the TS of the silylation W(CH3)6(g) + SiH4(g) → W(SiH3)(CH3)5(g) + CH4(g) (S = 0 pathway) was studied in ωB97X-D3(BJ), where its distance between the H and C atoms of the bond being made equals 1.56 Å and its Mayer's bond order for the nascent hydrogen-carbon bond equals 0.27.
the transition state for the gas-phase protolysis reaction AlH(CH3)(OH) + H2O → AlH(OH)2 + CH4 (S = 0 pathway) was studied in ωB97X-D3(BJ), where its distance between the H and C atoms of the bond being made equals 1.48 Å and its Mayer's bond order for the nascent hydrogen-carbon bond equals 0.37.
Within ωB97X-D3(BJ), the transition state of the gas-phase reaction Ru(dmpd)2 + Si(OH)(NH2)3 → Ru(OSi(NH2)3)(dmpd) + Hdmpd (singlet path; second reactant: a molecular model of a silanol on nitride; surface modeled: silicon nitride; Hdmpd: 2,4-dimethyl-1,3-pentadiene, dmpd: 2,4-dimethylpentadienyl) is found to have a distance between the H and C atoms of the bond being made of 1.35 Å and a Mayer's bond order for the nascent hydrogen-carbon bond of 0.60.
the reactant complex of the gas-phase protolysis Sc(Me-amd)Cp2 + N2H4 → Sc(Me-amd)(NH2NH)Cp + CpH (singlet; Me-amd: N,N'-dimethylacetamidinate) was studied in ωB97X-D3(BJ), where its H-C bond distance (bond that forms during the reaction) equals 2.57 Å and its H–C Mayer BO (bond made in the reaction) equals 0.00.